Computed values

Within r²SCAN, aluminum antimonate (space group Cmmm, no. 65) is found to have an energy above the hull (EAH) of 8 meV per atom, a cohesive energy Ec of 5.22 eV per atom, a mass per unit volume of 5.77 g/cm^3 and a DFT+SOC formation energy of -2.299 eV per atom.